DFT results

[r²SCAN] In5Ga2Sn4 in C2/m, No. 12: lightness (L*) = 94, a* (CIELAB colour) = 0.00, b* = 0.00, CIE 1976 a,b chroma = 0.00
[r2SCAN+U] La4MgMn3O12 in P-1, No. 2: La 5d projected DOS at the Fermi level (states/eV per La atom) = 0.005, La 4f projected DOS at the Fermi level (states/eV per La atom) = 0.003, Mn 3d projected DOS at the Fermi level (states/eV per Mn atom) = 0.22, O 2p projected DOS at the Fermi level (states/eV per O atom) = 0.049
[r²SCAN] BaCa2RuO5 in Immm (remark: metallic, and in good metals electrons carry most of the heat): ratio of bulk modulus to shear modulus = 1.89, longitudinal sound velocity vL = 6.52 km s⁻¹, shear-wave speed cs = 3.63 km s⁻¹, mean sound speed = 4.05 km s⁻¹, ΘD = 501 K, minimum lattice thermal conductivity = 1.3 W/(m·K)
[r2SCAN shifted to the HSE06 gap] Y2CrO6 in I-42m, No. 121: optical absorption edge at 1 μm⁻¹ (direct transitions only) = 3.97 eV, calculated energy difference ΔE (absorption onset minus band gap) = 0.28 eV, optical absorption edge at 10 μm⁻¹ (direct transitions only) = 4.14 eV, absorption coefficient at 589 nm from direct transitions = 0.00 per μm, maximum theoretical PV efficiency for a 0.5-micrometer-thick absorber (direct absorption only) = 0.0 %
[HSE06] CsOsF8 in P4/nmm, No. 129: calculated min. direct gap = 2.89 eV
[r²SCAN] TaPdGa in I4mm, No. 107: ρλ along the worst axis = 24.0 ×10⁻¹⁶ Ω m²
[r²SCAN] TlPdF4 in C2/c, No. 15: net magnetization = 0.00 μ_B/atom
[r2SCAN + spin-orbit coupling] HgIn2ZrBr6 in R3, No. 146: spin-orbit-induced spin splitting in the valence band = 52 meV, CB spin splitting = 32 meV, conduction-band spin-splitting coefficient α = 0.18 eV Å